formula & space group & theory & result \\
\hline
Sc$_4$PS$_3$ & Cmmm & DFT-r2SCAN & unscreened Drude ħω_p 4.90 eV; minimum Drude plasma frequency over polarization directions 4.49 eV; first (lowest) plasmon energy 2.15 eV; width of the transparent window on the high-energy side of the plasmon 0.00 eV; −Re(ε)/Im(ε) at a wavelength of 633 nm 0.85; solar absorptance α$_s$ (opaque) 42 % \\
Pd5GaP & P4/mmm & DFT-r2SCAN & unscreened Drude ħω_p 3.14 eV; minimum Drude plasma frequency over polarization directions 2.94 eV; first (lowest) plasmon energy 16.16 eV; −Re(ε)/Im(ε) at a wavelength of 633 nm 0.12; solar absorptance α$_s$ (opaque) 38 %; fraction of daylight transmitted by a 10-nm-thick film 16 % \\
Ti$_2$RuIr & Fm-3m & DFT-r2SCAN & unscreened Drude ħω_p 4.47 eV; first (lowest) plasmon energy 11.58 eV; solar absorptance α$_s$ (opaque) 44 %; fraction of daylight transmitted by a 10-nm-thick film 16 %; average interband ε₂ between 800 and 2500 nm 24 \\
SrBi$_2$As$_2$ & R-3m & r²SCAN+rVV10 & unscreened Drude ħω_p 3.97 eV; minimum Drude plasma frequency over polarization directions 1.43 eV; first (lowest) plasmon energy 13.75 eV; solar absorptance α$_s$ (opaque) 49 %; fraction of daylight transmitted by a 10-nm-thick film 26 %; hyperbolic bandwidth 0.00 eV \\
Y$_2$RhPt$_3$Ge$_4$ & P-4m2 & DFT-r2SCAN & unscreened Drude ħω_p 4.46 eV; minimum Drude plasma frequency over polarization directions 4.22 eV; first (lowest) plasmon energy 17.07 eV; −Re(ε)/Im(ε) at a wavelength of 633 nm 0.24; solar absorptance α$_s$ (opaque) 44 %; fraction of daylight transmitted by a 10-nm-thick film 32 % \\
Sc$_6$Ni$_2$Sn & Immm & DFT-r2SCAN & unscreened Drude ħω_p 1.20 eV; first (lowest) plasmon energy 13.72 eV; solar absorptance α$_s$ (opaque) 46 %; fraction of daylight transmitted by a 10-nm-thick film 28 %; hyperbolic bandwidth 0.00 eV; average interband ε₂ between 800 and 2500 nm 36 \\
Sc2ZrRu & Immm & DFT-r2SCAN & unscreened Drude ħω_p 3.99 eV; minimum Drude plasma frequency over polarization directions 3.55 eV; first (lowest) plasmon energy 9.09 eV; solar absorptance α$_s$ (opaque) 46 %; fraction of daylight transmitted by a 10-nm-thick film 23 %; hyperbolic bandwidth 0.00 eV \\
Ba2LaPtO6 & Fm-3m & DFT-r2SCAN & unscreened Drude ħω_p 1.54 eV; first (lowest) plasmon energy 0.76 eV; width of the transparent window on the high-energy side of the plasmon 0.64 eV; solar absorptance α$_s$ (opaque) 84 %; fraction of daylight transmitted by a 10-nm-thick film 92 %; average interband ε₂ between 800 and 2500 nm 0.71 \\